| Crystal | Space group | Case | Theory | Remark | Result |
|---|---|---|---|---|---|
| Hf₂CN | Pmma, orthorhombic | lattice parameters set to Nb₂CN values | DFT (r2SCAN) | - | mean distance to the nearest neighbour 2.220 Å; mean distance from the Hf site to its 6 nearest neighbours 2.222 Å |
| Zr6Cr3IrPt2 | Cmmm | - | DFT (r2SCAN) | - | mean distance from Ir to its 14 nearest neighbours 3.038 Å |
| Cd2SnGeP4 | I-4 | - | DFT (r2SCAN) | without LO-TO splitting | highest zone-center phonon frequency 366 cm⁻¹ |
| Ga2Se3S2 | Cm | - | r²SCAN+D3(BJ) | - | mean distance from Se to its nearest neighbour 2.366 Å; mean distance from S to its nearest neighbour 2.449 Å |
| InFe₂Y₃ | P4/mmm, tetragonal | - | hybrid DFT (HSE06) | doubtful: it relaxed to a cell whose proportions differ from the given one's by over 8% | formation energy -0.19 eV per atom |
| NiGa2O4 | P-3m1 | - | r²SCAN+rVV10 | - | elastic constant C13 77.53 GPa; elastic constant C33 103.9 GPa; elastic constant C44 42.83 GPa; largest spin moment on one atom 1.681 μB; Poisson's ratio (Hill average) 0.306 |
| GaMn₂B₆ | R3̄m, rhombohedral | lattice parameters set to Al₂GaB₆ values | PET-OMat-S (machine-learned potential) | - | lowest optical phonon at the zone centre (negative if imaginary) 75.33 cm⁻¹ |
| Cd2Ge | Fm-3m | - | DFT-PBEsol | without LO-TO splitting | highest zone-center phonon frequency 128 cm⁻¹ |